Compound	Symmetry	System	observed	Theory	γ_surf [J/m2]
Ca₃Ag₂Zn	P4/mmm	(100) slab, a half-occupied layer of Ag₂Zn termination above 3 Ca	-	r2SCAN meta-GGA	0.82
Heusler Pd₂HfSn	-	(100) slab, a half-occupied layer of Pd termination above HfSn	-	r2SCAN meta-GGA	1.66
Ti6Sn2O	P-3m1	(0001) surface, ending in half a plane of O over Sn	-	r2SCAN meta-GGA	1.47
Pt2S3	R-3m	(0001) surface, ending in S over Pt, S and S	-	r2SCAN+rVV10	0.21
Pb₉O₄Br₁₀	P4/n	(001) slab, a half-occupied layer of Br termination above 5 Br	-	r2SCAN+rVV10	0.34
nickel disilicide	Cmce	(201) slab, Si termination above Ni₂Si₂	-	r2SCAN meta-GGA	1.14
Cr₂P₅O₁₆	P2/c	(100) slab, a half-occupied layer of O termination above a half-occupied layer of O and O	-	r2SCAN meta-GGA	0.88
La₃InO₃	C2/m	(100) slab, O termination above O and La	-	r2SCAN meta-GGA	0.77
BaPtGe₃	I4mm	(100) slab, BaPtGe₃ termination above BaPtGe₃	-	r2SCAN meta-GGA	0.77
PrPt	Cmcm	(010) surface, ending in Pr over Pt	-	r2SCAN meta-GGA	0.94
Y₅Ir₃	P4/ncc	(100) slab, Y termination above Ir	-	r2SCAN meta-GGA	1.30
Ga₃AlO₆	P-1	(001) slab, 2 O termination above GaAl	-	r2SCAN meta-GGA	1.49
CoAl₃	Pnma	(100) slab, Al termination above Co	-	r2SCAN meta-GGA	1.71
orthorhombic trizirconium tetranitride	-	(101) slab, ZrN termination above N	-	r2SCAN meta-GGA	2.22
PrPdPb	P-62m	(10-10) slab, Pr termination above Pd	-	r2SCAN meta-GGA	1.09
Ta2Mo2C3	C2/m	(31-1) surface, ending in Mo over Ta2C3	-	r2SCAN meta-GGA	1.87
caesium tetrachlorozincate	Pnma	(010) slab, a half-occupied layer of Cl termination above Cs₂ZnCl₂ and 2 Cl	-	r2SCAN+rVV10	0.22
Ba₂IrPtZn₆	Fm-3m	(110) slab, a half-occupied layer of Zn termination above Ba₂IrPtZn₂	-	r2SCAN meta-GGA	0.99
Sr5Si3	I4/mcm	(101) surface, ending in half a plane of Sr over Sr and Si	-	r2SCAN meta-GGA	0.74
C₁₀H₈CdClN₃O₂	P-1	(010) slab, Cl termination above 2 H	-	r2SCAN+rVV10	0.23
alpha-elemental tin	-	(100) slab, Sn termination above Sn	Sn (I41/amd): mean surface energy 0.673 J/m² (at melting point, in vacuum, zero creep)	r2SCAN meta-GGA	0.64
LaY3Se6	P21/m	(001) surface, ending in half a plane of Y over Se	-	r2SCAN+rVV10	1.01
barium fluorozirconate	Cmme	(111) slab, F (out of BaF₂) termination above F, BaF (out of BaF₂) and Zr	-	r2SCAN meta-GGA	0.52
CsCl-type CaPd	Pm-3m	(111) slab, a half-occupied layer of Ca termination above Pd	-	r2SCAN meta-GGA	0.98